Computed values

1. Al₆MoO₁₂ (R-3, No. 148): DFT (LDA) (remark: doubtful: it includes the strain energy of another functional's geometry) energy of formation -3.06 eV per atom